Computed values

## orthorhombic HfO2 (hafnium oxide) (Pca21), carbon on the oxygen site next to scandium on the hafnium site, lowest-energy configuration for each charge state
DD-r2SCAN results
remark: not checked against measurements
lowest eigenvalue of the elastic dipole tensor in charge state -1, with the Fermi level at the VBM (positive for lattice expansion): -1.4 eV
median eigenvalue of Pij for q = -1 and EF = Ev (positive = lattice expansion): 15.2 eV
P_max(q = -1, EF = E_VBM), largest eigenvalue of the elastic dipole tensor (positive = expansion): 17.8 eV